Calculated properties

When Al on Hf's site next to W on Hf's site in HfZrO4 (Pc) (polar orthorhombic phase, Hf and Zr in alternate (001) planes, charge 0, spin 1/2, about C1 symmetry, nucleus: Zr with 7 O at 2.01 to 2.35 Å, 3.46 Å from the atom with the most spin) is calculated with HSE06 hybrid DFT (remark: hardly checked against measurements for such a metal; the isotropic part is numerically unsure by about 3 MHz; the isotropic part lacks core polarization), the principal ⁹¹Zr hyperfine value (smallest in size) is -9.71 MHz, the principal ⁹¹Zr hyperfine value (middle in size) is -10.6 MHz and the principal ⁹¹Zr hyperfine value (largest in size) is -11.4 MHz.
When Ti on Al's site next to Zr on Al's site in wurtzite AlN (P63mc) (charge 0, spin 1, about Cs symmetry, nucleus: Zr with 5 N at 2.03 to 2.70 Å, part of the defect, 2.81 Å from the atom with the most spin) is calculated with HSE06 hybrid DFT (remark: hardly checked against measurements for such a metal; the ground state is unsure; much of the isotropic part may be the PAW potential's error; the isotropic part is numerically unsure by about 3 MHz; the orbital term is left out, and may be large; the isotropic part lacks core polarization), the principal ⁹¹Zr hyperfine value (smallest in size) is 2.10 MHz, the principal ⁹¹Zr hyperfine value (middle in size) is 16.4 MHz and the principal ⁹¹Zr hyperfine value (largest in size) is 16.8 MHz.
When Al$_{Zr}$–C$_{O}$ in monoclinic zirconia (charge 0, spin 1/2, on the O site with 3 Zr at a mean 2.09 Å, about C1 symmetry, nucleus: Zr with 7 O at 2.06 to 2.29 Å and 1 C at 2.78 Å, 2.78 Å from the atom with the most spin) is calculated with HSE06 hybrid DFT (remark: this charge is never the stable one; the isotropic part is numerically unsure by about 3 MHz; the isotropic part lacks core polarization), the principal ⁹¹Zr hyperfine value (smallest in size) is 6.44 MHz, the principal ⁹¹Zr hyperfine value (middle in size) is 13.5 MHz and the principal ⁹¹Zr hyperfine value (largest in size) is 14.8 MHz.
When F$_{O}$–V$_{Si}$ in tetragonal ZrSiO$_4$ (zirconium silicate) (I4$_1$/amd, no. 141) (charge 0, spin 1/2, about Cs symmetry, nucleus: Zr with 8 O at 2.14 to 2.20 Å, 2.16 Å from the atom with the most spin) is calculated with HSE06 hybrid DFT (remark: the isotropic part is numerically unsure by about 3 MHz; the isotropic part lacks core polarization), the principal ⁹¹Zr hyperfine value (smallest in size) is 3.27 MHz, the principal ⁹¹Zr hyperfine value (middle in size) is 4.42 MHz and the principal ⁹¹Zr hyperfine value (largest in size) is 4.62 MHz.